Calculated properties

Calculations on FeIrO4 (I41md) with MACE-MPA-0 (machine-learned potential) yield a Voigt–Reuss–Hill shear modulus of 73.15 GPa, a VRH Young's modulus of 195.3 GPa, a Hill-averaged Poisson ratio of 0.335, a longitudinal acoustic velocity (polycrystalline average) of 6.115 km s⁻¹, a transverse acoustic velocity vT in polycrystalline form of 3.048 km s⁻¹ and a Debye temperature (elastic) of 458.2 K.
Calculations on Pb5MgSe6 (C2/m, #12) with PET-OMat-S (machine-learned potential) yield a Voigt–Reuss–Hill shear modulus of 23.49 GPa, a VRH Young's modulus of 60.31 GPa, a Hill-averaged Poisson ratio of 0.284, a longitudinal acoustic velocity (polycrystalline average) of 3.237 km s⁻¹, a transverse acoustic velocity vT in polycrystalline form of 1.778 km s⁻¹ and a Debye temperature (elastic) of 193.0 K.
With MACE-MPA-0 (machine-learned potential), we obtain for Pb3Mg2Se5 (R-3m, #166) a Voigt–Reuss–Hill shear modulus of 24.29 GPa, a VRH Young's modulus of 62.69 GPa, a C11 of 73.91 GPa, a C12 of 33.33 GPa, a C13 of 37.93 GPa and a C33 of 84.75 GPa.
With PET-OMat-S (machine-learned potential), we obtain for AuSn2Sb3 (Cm, #8) (Cm ordering) a Voigt–Reuss–Hill shear modulus of 11.72 GPa, a VRH Young's modulus of 32.06 GPa, a highest Γ-point phonon frequency of the simulation cell of 169.4 cm^-1, a total energy with respect to the Cc-ordered phase of 7.063 meV atom⁻¹, a Hill-averaged Poisson ratio of 0.367 and a longitudinal acoustic velocity (polycrystalline average) of 2.981 km s⁻¹.
Calculations on K2Ta2Se3S (P3m1, #156) with DFT-r2SCAN yield a Voigt–Reuss–Hill shear modulus of 45.99 GPa, a VRH Young's modulus of 113.5 GPa, a C11 of 135.2 GPa, a C12 of 44.58 GPa and a C13 of 33.55 GPa.
With SevenNet-l3i5 (machine-learned potential), we obtain for Sr2YO3 (P-3m1, #164) (ordered P-3m1 structure with 17% unlike-atom pairs) a Voigt–Reuss–Hill shear modulus of 46.08 GPa, a VRH Young's modulus of 118.0 GPa, a C11 of 148.7 GPa, a C12 of 57.81 GPa, a C13 of 58.27 GPa and a C33 of 160.8 GPa.
With rev-vdW-DF2, we obtain for AlTe2 (P-1, #2) a Voigt–Reuss–Hill shear modulus of 11.40 GPa, a VRH Young's modulus of 28.47 GPa and a Hill-averaged Poisson ratio of 0.249.
With EAM (force field), we obtain for FePtPdCo (I-4m2, #119) a Voigt–Reuss–Hill shear modulus of 58.90 GPa, a VRH Young's modulus of 161.7 GPa, a C11 of 279.6 GPa, a C12 of 183.2 GPa, a C13 of 194.2 GPa and a C33 of 217.4 GPa.